DFT results

According to DFT (r2SCAN), hexagonal LaMgSn in P63/mmc, #194 has a unscreened plasma energy of free electrons of 1.80 eV, a least unscreened plasma energy over polarisations of 1.42 eV, a lowest plasmon of 12.16 eV, an interband onset of 0.47 eV, a sunlight absorbed by an opaque piece of 50 % and a daylight through a 10 nm film of 27 %.